Calculated properties

Interstitial B (Bᵢ) in ZnZr₈N₄ (#87) was studied in r²SCAN, where its binding energy of one added B atom equals 0.46 eV, its volume that one added B atom takes up equals 5.8 Å³ and its change of the cell's net moment with one B atom added equals 0.00 μB.
Within r²SCAN, interstitial B (Bᵢ) in Ta₂Nb₃ (#69) is found to have a binding energy of one added B atom of 0.14 eV, a volume that one added B atom takes up of 10.8 Å³ and a change of the cell's net moment with one B atom added of 0.00 μB.
Within r²SCAN, interstitial B in Cu7Si (Fm-3m) is found to have a binding energy of one added B atom of -1.81 eV, a volume that one added B atom takes up of 10.8 Å³ and a change of the cell's net moment with one B atom added of 0.00 μB.